DFT results

single Li atom on S-deficient freestanding monolayer 1T-HfS2, one S atom removed from the top surface, in its adsorbed configuration, reached from the upper face by r2SCAN+rVV10 (remark: the spin state depends on the k-mesh) -> local magnetic moment on the Li atom from Hirshfeld partitioning 0.00 Bohr magnetons, total spin moment M_tot 1 Bohr magnetons